Cu2ScO4 (C2/c), (11-1) surface
functional: DFT (r2SCAN)
surface energy σ: 1.46 J/m2

LiCa3RuO6 (R-3c), (01-12) surface
functional: DFT (r2SCAN)
surface energy σ: 1.18 J/m2

VCrB4 (10-12) surface (P6/mmm)
functional: DFT (r2SCAN)
surface energy σ: 2.28 J/m2

Sr3Ca4Co4Ge(PO4)8 (P1)
functional: r²SCAN+U
maximum local moment m_max: 2.58 μ_B
net magnetization: 0.00 T
E(lowest non-FM order) − E(FM): -2 meV per magnetic atom

ScNiRu (Imma)
functional: DFT (r2SCAN)
bulk modulus B: 179 GPa

Hg4SeS3 (Pmn21), (230) surface
functional: DFT (r2SCAN)
remark: perhaps lowered by a distortion
surface energy σ: 0.15 J/m2

wurtzite ZnO (P63mc), interstitial Se
functional: the study of a defect (r²SCAN, against HSE06's band edges)
defect formation energy E_f (EF at midgap, most favorable chemical potentials): 3.98 eV
interstitial E_f at EF = Eg/2 (elemental chemical potential): 3.98 eV

BaSi (Cmcm)
functional: DFT (r2SCAN)
mean formation energy of a set of vacancies: 1.28 eV

zinc-blende GaAs (F-43m)
functional: DD-RSH-CAM
calculated fundamental gap at the DD-RSH-CAM level: 1.62 eV
expt.: band gap 1.43 eV (sphalerite, at Γ)

SrTi5O11 (P21/c)
functional: DFT (r2SCAN)
bulk modulus B: 130 GPa

Y3Ga3Al (C2/m)
functional: DFT (r2SCAN)
ΔEf: -0.72 eV/atom

Rh3AsSe7 (R3)
functional: r²SCAN+rVV10
mass density: 7.32 g/cm^3
formation energy ΔEcp relative to the most competing phases: -29 meV per atom
E_coh: 4.12 eV/atom

Ba4Nb2O9 (P63/m), F_{i}
functional: DFT (r2SCAN)
remark: with the framework broken
binding energy of a single interstitial F atom: 1.87 eV

Th3Pb (Pm-3m)
functional: DFT (r2SCAN)
V/N: 30.8 A^3/atom

NaBa2IO6 (Fm-3m)
functional: hybrid DFT (HSE06)
calculated VBM–CBM gap: 4.52 eV

Ce3Rh2Ge7 (C2/m)
functional: DFT (r2SCAN)
mass density: 7.76 g/cm^3
formation energy ΔEcp relative to the most competing phases: 13 meV per atom
E_coh: 4.94 eV/atom
N(EF): 0.52 per eV per atom